Q: What does r2SCAN ΔSCF give for a Mo atom (bonded to 1 Si at 2.50 Å and 12 Mo at 2.68 to 3.14 Å; bonded to the added Si; 2.3 Å into the electrode from the electrode's outer plane) at Si on Mo's site (0.3 Å into the electrode from the electrode's outer plane) in a stack of sandwich of non-crystalline Al2O3 between molybdenum (110) slabs enriched in oxygen by 6.2 atoms per nm² (remark: atoms' shifts narrowly missed their lab check; one small model of the interface; the stack has a lower, rebuilt form)?
A: The core-level Mo 3d5/2 binding energy (from the Fermi level, calibrated to one measured line) is 227.93 eV and the core-level Mo 3d binding-energy shift (relative to the mean line inside the electrode without the defect) is -0.14 eV.

Q: What does RPBE ΔSCF on r2SCAN+rVV10 geometries give for a surface Mo atom (bonded to 10 Mo, and to C, O and S of the adsorbate; 0.1 Å above the adsorbate-free surface's top heavy atom) beside intact adsorbed COS on uncovered (110) face of molybdenum (adsorbed at a surface density of 0.89 × 10¹⁴ per cm²) (remark: its lab check passed, but had no case like this; partly dissociated, with a bond stretched by over 18%; at best metastable, as a reacted form is lower)?
A: The core-level Mo 3d5/2 binding energy (from the Fermi level, calibrated to one measured line) is 227.86 eV and the core-level Mo 3d5/2 binding-energy shift (relative to the substrate's own line) is -0.04 eV.